Q: What does TASK give for Sn on Si's site near the interface of SiO2 on Si3N4 (1.2 Å into the amorphous SiO2 from interface 2, at a site bonded to 1 N + 3 O) (remark: one site in one model; the same calculation in HSE06 missed its lab check)?
A: The defect level (0/-1) above E_V of a-Si3N4 is 2.01 eV and the defect level (-1/-2) above E_V of a-Si3N4 is 2.51 eV.